When BaHgGeSe4 (Ama2, #40) is calculated with r²SCAN and r²SCAN+rVV10, the total (electronic + ionic) dielectric constant is 13.2.
We ran DFT (r2SCAN) on Pb3(AsO4)2 (lead orthoarsenate) (P21/c, #14) and found that its total (electronic + ionic) dielectric constant is 29.7.
When K2Ge(IO3)6 (R-3, #148) is calculated with DFT (r2SCAN), the total (electronic + ionic) dielectric constant is 12.5.
We ran DFT (r2SCAN) on NaZnP (P4/nmm) and found that its total (electronic + ionic) dielectric constant is 15.7.
We ran r²SCAN+U and HSE06 on the niobium vanadium oxide NbVO4 (P21/c, #14) and found that its total (electronic + ionic) dielectric constant is 53.8.
We ran DFT (r2SCAN) on CoSi3P3 (P21) and found that its total (electronic + ionic) dielectric constant is 19.6.
We ran r²SCAN and r²SCAN+rVV10 on K6InTe4Cl (P63mc, #186) and found that its total (electronic + ionic) dielectric constant is 7.8.
When YIn(AsO4)2 (I-4m2) is calculated with DFT (r2SCAN), the total (electronic + ionic) dielectric constant is 10.1.
We ran DFT (r2SCAN) on RbSO4F (P-1, #2) and found that its total (electronic + ionic) dielectric constant is 5.0.
When the copper vanadium fluoride CuV2F12 (P-1, #2) is calculated with r²SCAN+rVV10 and HSE06, the total (electronic + ionic) dielectric constant is 6.0.
We ran r²SCAN and HSE06 on GdNbO4 (gadolinium orthoniobate) (I41/a, #88) and found that its total (electronic + ionic) dielectric constant is 17.9.
We ran DFT (r2SCAN) on Cu3MoO3F3 (R3) and found that its total (electronic + ionic) dielectric constant is 17.2.
We ran r²SCAN+rVV10 and HSE06 on 2H-lanthanum(II) bromide (P63/mmc, #194) and found that its total (electronic + ionic) dielectric constant is 7.9.
We ran r²SCAN and r²SCAN+rVV10 on BaCuScTeSe2 (Cmcm, #63) and found that its total (electronic + ionic) dielectric constant is 20.2.
When the beryllium cadmium tin phosphide BeCdSn2P4 (I-4, #82) is calculated with DFT (r2SCAN), the total (electronic + ionic) dielectric constant is 12.7.
We ran DFT (r2SCAN) on NaC2O3N2H3 (P21/m, #11) and found that its total (electronic + ionic) dielectric constant is 5.1.
When the magnesium mercury sulfide MgHgS2 (Pmc21, #26) is calculated with DFT (r2SCAN), the total (electronic + ionic) dielectric constant is 11.3.
We ran r²SCAN+U and HSE06 on the barium manganese iridium oxide BaMnIrO6 (P312, #149) and found that its total (electronic + ionic) dielectric constant is 15.3.
When Ag2MnTeO6 (R3, #146) is calculated with r²SCAN+U and HSE06, the total (electronic + ionic) dielectric constant is 11.8.
We ran r²SCAN and r²SCAN+rVV10 on Sr2CaAsN (P4/mmm, #123) and found that its total (electronic + ionic) dielectric constant is 56.2.
When BaCuP2O7 (P-1, #2) is calculated with r²SCAN and HSE06, the total (electronic + ionic) dielectric constant is 8.3.
We ran DFT (r2SCAN) on BaTb2PdO5 (P4/mbm) and found that its total (electronic + ionic) dielectric constant is 22.7.
When C8H8Cl2CoN4 (I4122, #98) is calculated with r²SCAN+rVV10 and HSE06, the total (electronic + ionic) dielectric constant is 3.7.
When PrP3O9·3H2O (P-6, #174) is calculated with DFT (r2SCAN), the total (electronic + ionic) dielectric constant is 6.2.
When pekovite (SrSi2B2O8) is calculated with DFT (r2SCAN), the total (electronic + ionic) dielectric constant is 6.6.
We ran DFT (r2SCAN) on MgHgSi2P4 (I-4, #82) and found that its total (electronic + ionic) dielectric constant is 12.7.
We ran DFT (r2SCAN) on the holmium platinum antimonide HoPtSb (F-43m, #216) and found that its total (electronic + ionic) dielectric constant is 19.6.
We ran DFT (r2SCAN) on SrAg2GeSe2S2 (C2, #5) and found that its total (electronic + ionic) dielectric constant is 14.1.
We ran r²SCAN and r²SCAN+rVV10 on SrAu2GeSe2S2 (C2, #5) and found that its total (electronic + ionic) dielectric constant is 15.2.
We ran r²SCAN and r²SCAN+rVV10 on Sb8Se9S3 (P-1, #2) and found that its total (electronic + ionic) dielectric constant is 64.6.
When Ag2SnSiTe4 (Fmm2) is calculated with r²SCAN and r²SCAN+rVV10, the total (electronic + ionic) dielectric constant is 18.3.
When La2Zr2O5Se2 (I4/mmm, #139) is calculated with DFT (r2SCAN), the total (electronic + ionic) dielectric constant is 17.7.